DFT results

monolayer NbOBr2 in the NbOI2 structure, at +4% biaxial strain, relaxed from a polar start | r2SCAN (remark: not checked against measurements) | lattice constant along the metal-oxygen chain axis 4.041 Å | lattice constant along the halogen-bridged axis 7.314 Å | vertical centre-to-centre distance between the highest and lowest atoms 4.12 Å | metal dimerization (long minus short metal-metal distance across the halogen bridges) 1.083 Å | 2D polarisation P_∥ parallel to the layer 223 pC/m | effective charge per metal atom averaged over the polar displacement 8.3 e
monolayer NbOCl2 in the NbOI2 structure, at +2% strain along the metal-oxygen chain axis with the other axis held, relaxed from a polar start | r²SCAN+rVV10 (remark: not checked against measurements) | lattice constant along the metal-oxygen chain axis 3.943 Å | lattice constant along the halogen-bridged axis 6.680 Å | vertical centre-to-centre distance between the highest and lowest atoms 3.89 Å | metal dimerization (long minus short metal-metal distance across the halogen bridges) 0.822 Å | 2D polarisation P_∥ parallel to the layer 201 pC/m | effective charge per metal atom averaged over the polar displacement 9.1 e